rhombohedral InGaO3 (R32, No. 155) | PBEsol | calculated largest E_g near the Fermi energy: 1.593 eV | calculated gap between the highest occupied and lowest unoccupied levels: 1.593 eV; vs measured: InGaO3 (β-Ga2O3 type, C2/m): band gap = 3.3 eV (approximate)
trigonal Mg2Pb4S5Se (P3m1, No. 156), Sb substituting for Pb (Sb_Pb) (site 2 of 4), 1 in every 12 substituted | r²SCAN | calculated largest E_g near the Fermi energy: 0.258 eV | calculated gap between the highest occupied and lowest unoccupied levels: 0.000 eV